Calculated properties

1. clean (0001) surface of ruthenium, reaction HfCp(NMe2)3 → C11H22HfN3* + H* (by C-H scission; HfCp(NMe2)3 = (cyclopentadienyl)tris(dimethylamido)hafnium) at a full inhibitor layer of 2,2,6,6-tetramethyl-3,5-heptanedione (enol) (bound by Hthd → C11H19O2* + ½ H2; 1.9 per nm²), lateral cell area: 1.57 nm²: r2SCAN+rVV10 Bader charge of the reacting Ru atom at the transition state 0.01 e, Bader charge of the reacting C atom at the transition state 0.55 e, Bader charge of the reacting H atom at the transition state -0.17 e